Calculated properties

r²SCAN on HSE06 geometries gives a pair made of Ga on the As site and a Si atom occupying an As lattice site in zinc blende gallium arsenide (F-43m, cubic) (charge +1, spin 1, about Cs symmetry, nucleus: As with 4 Ga at 2.45 to 2.48 Å, 3.88 Å from the atom with the most spin, mean of 2 alike) (remark: the ground state is unsure) a quadrupole coupling eQVzz/h of ⁷⁵As of 25.7 MHz and a net spin on the atom (in its Voronoi cell) of 0.039 electrons.